hexagonal MnCoGe in P63/mmc, hexagonal, +3% uniaxial strain along [11-20] by HSE06 → computed E_gap 0.00 eV
Mn2PtSn in F-43m, cubic by PBEsol+SOC (remark: not the ground state) → computed E_gap 0.00 eV
In4BSb5 in R3m, rhombohedral by HISS → computed E_gap 0.00 eV
In6PSb3As2 in C2 by PBE0 → computed E_gap 0.90 eV